fluorine incorporated in place of oxygen in an amorphous oxide of In, Ga and Zn in the atomic ratio 1:3:2, O site coordinated by one Ga (1.79 Å), two Zn (1.94, 2.10 Å) and one In (2.41 Å) in the pristine host; HSE06 (relaxed in HSE06) (remark: a learned potential made the glass; not checked against measurements; one site in one model); reaction energy of filling the O vacancy (negative if favourable) (from ½F2, charge 0 when empty and +1 when filled, Fermi level at the conduction band minimum): -3.37 eV; reaction energy of filling the O vacancy (negative if favourable) (from ½F2, charge +2 when empty and +1 when filled, Fermi level at the conduction band minimum): -5.06 eV
corundum (Al2O3), iridium interstitial (Ir_i), total magnetic moment 0 μB for q = +3 and 1 μB for q = +2, metastable configuration at q = +3; DD-r²SCAN (remark: the same atoms are lower as another defect; such values missed their lab check); emission width at 0 K (hole capture at charge +2): 0.86 eV
the aqueous equilibrium [In(C3H4N2)(H2O)5]³⁺ ⇌ [In(C3H4N2)(OH)(H2O)4]²⁺ + H⁺, ligand, in any protonation state: imidazole; DLPNO-CCSD(T)/CBS//B3LYP-D4 plus ωB97M-V/SMD solvation with no outer waters and a literature proton hydration energy (remark: the same calculation in ωB97M-V/SMD missed its lab check; the method's mean absolute error on like measurements is 4.4 log units); pKa at 25 °C: 0.6
ordered Ge0.25Si0.75 [P-4m2, tetragonal], substitutional platinum on the germanium site (Pt_Ge), chemically ordered alloy; r2SCAN meta-GGA (remark: the spin is unsure); unpaired electrons (charge +1): 1; unpaired electrons (charge 0): 0.0; unpaired electrons (charge -1): 1; local moment on the Pt atom (charge +1, in its PAW sphere): 0.17 μB; local moment on the Pt atom (charge -1, in its PAW sphere): 0.17 μB
IrAl [Pm-3m, cubic], free-standing (111) nanofilm (thickness 0.43 nm), 5-atomic-layer slab with two Al-terminated surfaces; r2SCAN meta-GGA (remark: this method missed its lab check on elements' work functions); work function: 4.69 eV
gaseous TaMeCl, name: chloro(methyl)tantalum; ωB97X-D3(BJ) (remark: a ground state's spin is unsure); Ta-C distance: 2.150 Å; Ta-Cl distance: 2.307 Å; C-Ta-Cl angle: 140 degrees
zinc-blende AlP [F-43m, cubic], silicon interstitial (Si_i); r²SCAN with HSE06 band edges (remark: a lower state may be missing; a charge may not be stable; such peaks were too low in GaN); emission peak if radiative (hole capture at charge +1): 0.65 eV
reaction SnFBr3(g) → SnBr3(g) + F(g); CCSD(T)//ωB97X-D3(BJ) (remark: not checked against measurements); bond dissociation energy at 0 K: 4.63 eV
SiO2 on unstrained Si0.25Ge0.75(001), Si atom (bonded to 2 O at 1.63 to 1.64 Å, 1 Ge at 2.32 Å and 1 Si at 2.34 Å; 0.8 Å into the Si0.25Ge0.75 from the interface) in a stack; PBEsol ΔSCF on HSE06 geometries (remark: atoms' shifts narrowly missed their lab check; one small model of the interface; the alloy is an ordered stand-in; the frozen core made Si's shifts 12% too large in test molecules); core-level Si 2p binding-energy shift (relative to the mean line inside the Si0.25Ge0.75): 1.27 eV; initial-state part of the Si 2p shift (relative to the mean line inside the Si0.25Ge0.75): 0.49 eV; final-state (screening) part of the Si 2p shift (relative to the mean line inside the Si0.25Ge0.75): 0.78 eV
dissociation of Al(CH3CH(CH2)CH3)I2* into AlI2* and CH3CH(CH2)CH3* on Al-terminated Al3Ti(110); harmonic transition-state theory on RPBE//rev-vdW-DF2 (remark: an adsorbate has partly split); log10 of the forward rate constant in s⁻¹ (200 °C): 7.7; log10 of the forward rate constant in s⁻¹ (300 °C): 8.5; log10 of the forward rate constant in s⁻¹ (400 °C): 9.0
[In(H2O)6]3+ + C2H4NO2- = [In(C2H4NO2)(H2O)4]2+ + 2 H2O (aqueous), ligand, in any protonation state: acetohydroxamate; LC-ωPBE-D3(BJ)/SMD//B3LYP-D4 with no outer waters (remark: the same calculation in ωB97M-V/SMD missed its lab check; the method's mean absolute error on like measurements is 8.8 log units); log10 of the binding constant at 25 °C: 23.6
RhTe [P63/mmc]; LAK (remark: not checked against measurements); product ρλ of resistivity and mean free path (constant mean free path, along a): 12.9 ×10⁻¹⁶ Ω m²; product ρλ of resistivity and mean free path (constant mean free path, along c): 7.77 ×10⁻¹⁶ Ω m²; product ρλ of resistivity and mean free path (constant mean free path, averaged over directions): 10.6 ×10⁻¹⁶ Ω m²